DFT results

According to r2SCANh+SOC, tetragonal LiTl4F5 (I4/m) has a calculated smallest direct gap of 3.275 eV. At the GFN1-xTB (tight binding) level, monoclinic Ag2PbBr4 (C2/m) (under biaxial strain of +0.75% in the (010) plane) (remark: doubtful: it relaxed to a cell whose proportions differ from the given one's by over 8%) shows a volume of 30.4 Å³/atom.